Computed values

We ran DFT-PBEsol on Cu₂NiSn in Pm (uniaxially strained by -0.5% along [100]) and found that its density of states N(E) averaged over approximately E_F ± 0.2 eV is 0.445 states/eV per atom, its energy relative to the unstrained structure is 0.144 meV atom⁻¹ and its uniaxial stress (tension positive) is -0.553 GPa. We ran DFT-PBEsol on Si₃Zr in I4/mmm (cell parameters taken from ZrGa₃) and found that its density of states N(E) averaged over approximately E_F ± 0.2 eV is 0.532 states/eV per atom and its mean Fermi velocity ⟨v_F⟩ is 5.297 10⁵ m/s. When CuInPb₂ in P4/mmm (cell parameters taken from Pt₂CuIn) is calculated with DFT-PBE, the density of states N(E) averaged over approximately E_F ± 0.2 eV is 0.300 states/eV per atom and the mean Fermi velocity ⟨v_F⟩ is 12.31 10⁵ m/s. When AlCuTi₂ in Cmmm (uniaxially strained by +3.6% along [100]) is calculated with DFT-PBEsol, the density of states N(E) averaged over approximately E_F ± 0.2 eV is 1.101 states/eV per atom, the mean Fermi velocity ⟨v_F⟩ is 2.802 10⁵ m/s, the energy relative to the unstrained structure is 4.090 meV atom⁻¹ and the uniaxial stress (tension positive) is 2.564 GPa. When P3-type NaS₂V is calculated with DFT-PBEsol, the density of states N(E) averaged over approximately E_F ± 0.2 eV is 1.047 states/eV per atom, the mean Fermi velocity ⟨v_F⟩ is 0.839 10⁵ m/s, the spin polarization P close to the Fermi level is 98.76 % and the max. atomic spin moment m_s is 1.802 μB. When hexagonal B₂Ti is calculated with MS2, the density of states N(E) averaged over approximately E_F ± 0.2 eV is 0.138 states/eV per atom. When AgMn in Pm3̄m is calculated with DFT-PBEsol (remark: not the ground state), the density of states N(E) averaged over approximately E_F ± 0.2 eV is 0.646 states/eV per atom, the mean Fermi velocity ⟨v_F⟩ is 5.479 10⁵ m/s, the spin polarization P close to the Fermi level is -49.23 % and the max. atomic spin moment m_s is 3.856 μB. When AuBiS2 in P3m1 (at 6 GPa) is calculated with DFT-PBEsol, the density of states N(E) averaged over approximately E_F ± 0.2 eV is 0.294 states/eV per atom and the mean Fermi velocity ⟨v_F⟩ is 4.411 10⁵ m/s. When rhombohedral Bi is calculated with BLYP (remark: doubtful: it relaxed to a cell whose proportions differ from the given one's by over 8%), the density of states N(E) averaged over approximately E_F ± 0.2 eV is 0.106 states/eV per atom. We ran MS2 on Te in Pm-3m (+1.5% biaxial strain in the (110) plane) and found that its density of states N(E) averaged over approximately E_F ± 0.2 eV is 0.559 states/eV per atom, its energy relative to the unstrained structure is 2.298 meV atom⁻¹ and its mean in-plane stress σ_∥ (positive = tensile) is 0.597 GPa. When bcc Mg is calculated with DFT (LDA), the density of states N(E) averaged over approximately E_F ± 0.2 eV is 0.429 states/eV per atom. When HgO₃Pb in R32 (biaxially strained by +2% in the (0001) plane) is calculated with LAK (remark: doubtful), the density of states N(E) averaged over approximately E_F ± 0.2 eV is 0.082 states/eV per atom.